DFT results

| Crystal | Symmetry | Theory | net magnetization [μB/atom] |
|---|---|---|---|
| Tl$_{2}$ScS$_{2}$Cl | P2$_{1}$/m, No. 11 | r2SCAN meta-GGA | 0.00 |
| ScFe$_{4}$P$_{2}$ | P4$_{2}$/mnm, No. 136 | DFT (PBE) | 0.00 |